Simulation summary

HSE06 run on hexagonal GaN, calcium atom occupying a gallium lattice site adjacent to a germanium atom occupying a gallium lattice site, lowest-energy structure taken separately for each charge (remark: not checked against measurements) finished: shift of the defect formation energy on -1.5% hydrostatic volume change, q = +1, Fermi level pinned at the valence band maximum = 190 meV, shift of the defect formation energy on +1.5% hydrostatic volume change, q = +1, Fermi level pinned at the valence band maximum = -187 meV, change in defect formation energy at -2% biaxial strain in the (001) plane for charge state +1, with the Fermi level at the VBM = 460 meV, change in defect formation energy at +2% biaxial strain in the (001) plane for charge state +1, with the Fermi level at the VBM = -358 meV, change in defect formation energy at -1% strain under uniaxial stress along [100] for charge state +1, most favorable orientation, Fermi level at the VBM = 110 meV, change in defect formation energy at +1% strain under uniaxial stress along [100] for charge state +1, most favorable orientation, Fermi level at the VBM = -52 meV
HSE06 on r²SCAN+rVV10 geometries run on Pbcn-phase Hf₀.₅Zr₀.₅O₂ with Sc and V substituting 9.38% and 9.38% of the cations, respectively, fully relaxed, single Hf₁₃Zr₁₃Sc₃V₃O₆₄ SQS (remark: not checked against measurements) finished: energy difference from the polar Pca2_1 phase, E − E(Pca2_1) = -12.1 meV per formula unit